Calculated properties

the reaction Cu(CH3C(O)CHC(CH2)O)(P(CH3)3)* → Cu(P(CH3)3)* + CH3C(O)CHC(CH2)O* on Al/Cu-terminated η2-CuAl(001) (axes b < c < a) was studied in harmonic transition-state theory on r2SCAN+rVV10//rev-vdW-DF2 (remark: the same calculation in rev-vdW-DF2 missed its lab check on barriers; a bond is so stretched that an adsorbate may be little more than its pieces), where its log10 of the forward rate constant in s⁻¹ (200 °C) equals 10.1, its log10 of the forward rate constant in s⁻¹ (300 °C) equals 10.5 and its log10 of the forward rate constant in s⁻¹ (400 °C) equals 10.8.

the surface reaction CHCHCC_ads → CCHCC_ads + H_ads on RuAl(110), Al/Ru termination was studied in harmonic transition-state theory on rev-vdW-DF2 (remark: this method missed its lab check on barriers), where its log10 of the forward rate constant in s⁻¹ (200 °C) equals 6.7, its log10 of the forward rate constant in s⁻¹ (300 °C) equals 7.8, its log10 of the forward rate constant in s⁻¹ (400 °C) equals 8.7 and its log10 of the backward rate constant in s⁻¹ (300 °C, per site at unit coverages) equals 7.1.

the step with initial state cyclo[CCCHCHCH]* and final state CCHCHCHC* on Ir (100) was studied in harmonic transition-state theory on r2SCAN+rVV10//rev-vdW-DF2 (remark: the same calculation in rev-vdW-DF2 missed its lab check on barriers), where its log10 of the forward rate constant in s⁻¹ (200 °C) equals 3.5, its log10 of the forward rate constant in s⁻¹ (300 °C) equals 5.4, its log10 of the forward rate constant in s⁻¹ (400 °C) equals 6.8 and its log10 of the backward rate constant in s⁻¹ (300 °C) equals 0.7.

Within harmonic transition-state theory on rev-vdW-DF2, the bond scission of adsorbed CHCCHO that gives CHCCO* and H* on rhodium (100) (remark: this method missed its lab check on barriers) is found to have a log10 of the forward rate constant in s⁻¹ (200 °C) of 5.9, a log10 of the forward rate constant in s⁻¹ (300 °C) of 7.3, a log10 of the forward rate constant in s⁻¹ (400 °C) of 8.4, a log10 of the backward rate constant in s⁻¹ (300 °C, per site at unit coverages) of 5.0 and a log10 of the reaction probability per collision from the gas (300 °C) of 0.0.

the surface step Ru(acac)3* → Ru(CH₃C(O)CHC(CH₂)O)(acac)2* + H* on a slab of Ru(101̄5) carrying 1.2 preadsorbed acetylacetonate per nm² (1.69 nm² cell, acac: acetylacetonate) was studied in harmonic transition-state theory on rev-vdW-DF2 (remark: this method missed its lab check on clean surfaces' barriers; may be too fast, as any rise to the separated fragments isn't counted), where its log10 of the forward rate constant in s⁻¹ (200 °C) equals 11.1, its log10 of the forward rate constant in s⁻¹ (300 °C) equals 11.4, its log10 of the forward rate constant in s⁻¹ (400 °C) equals 11.6 and its log10 of the reaction probability per collision from the gas (300 °C, if the layer doesn't block it) equals 0.0.

the reaction MoCp(CO)2(NO)* → Mo(cyclo[CCHCHCHCH])(CO)2(NO)* + H* on Mo(321) precovered with 1.8 (Cp) per nm² (1.67 nm² cell) was studied in harmonic transition-state theory on r2SCAN+rVV10//rev-vdW-DF2 (remark: the same calculation in rev-vdW-DF2 missed its lab check on clean surfaces' barriers; an adsorbed state may be short-lived; may be too fast, as any rise to the separated fragments isn't counted), where its log10 of the forward rate constant in s⁻¹ (200 °C) equals 3.7, its log10 of the forward rate constant in s⁻¹ (300 °C) equals 5.3 and its log10 of the forward rate constant in s⁻¹ (400 °C) equals 6.5.

Within harmonic transition-state theory on r2SCAN+rVV10//rev-vdW-DF2, the elementary step CH₂CCHN* → CH₂CCN* + H* on the Al/Cu-terminated θ-CuAl₂(101) surface (remark: the same calculation in rev-vdW-DF2 missed its lab check on barriers; the surface itself rearranges) is found to have a log10 of the forward rate constant in s⁻¹ (200 °C) of -0.6, a log10 of the forward rate constant in s⁻¹ (300 °C) of 1.8, a log10 of the forward rate constant in s⁻¹ (400 °C) of 3.6 and a log10 of the backward rate constant in s⁻¹ (300 °C, per site at unit coverages) of 5.6.

Within harmonic transition-state theory on r2SCAN+rVV10//rev-vdW-DF2, the reaction Ni(dmap)2* → Ni(dmap)* + dmap* on Al-terminated NiAl(100) (dmap: 1-dimethylamino-2-propoxide) (remark: the same calculation in rev-vdW-DF2 missed its lab check on barriers; a bond is so stretched that an adsorbate may be little more than its pieces) is found to have a log10 of the forward rate constant in s⁻¹ (200 °C) of 10.2, a log10 of the forward rate constant in s⁻¹ (300 °C) of 10.7 and a log10 of the forward rate constant in s⁻¹ (400 °C) of 11.0.